Computed values

At the r2SCAN+rVV10 level, the band of the bend of OH bonded to Si (mixed with the Si-O stretch of OH bonded to Si; the higher in wavenumber of 2 such; one mode per cell) at the reacting site after the step La-O-H* + HfCl4 → La-O-HfCl3* + HCl (earlier: LaCp3 binds at O-H and loses Cp as CpH, then H2O replaces the grafted group's Cp with OH, releasing CpH (twice)) on α-cristobalite SiO2(101) surface with 4.9 single silanol groups per nm² (1.6 nm² surface cell) (remark: not checked against measurements; the product may have lower forms) shows an I_IR per cell (E ⊥ surface) of 2.9 km/mol.
According to rev-vdW-DF2, the band of the Ge-H stretch of GeH bonded to three Ge (4 modes per cell) at the reacting site after the step Ge-H* + MoO2Cl2 → Ge-MoO2Cl* + HCl on fully H-covered Ge(111) surface (one terminal H per first-layer Ge) (1.2 nm² surface cell) (remark: not checked against measurements; the product may have lower forms) has an I_IR per cell (E ⊥ surface) of 35 km/mol.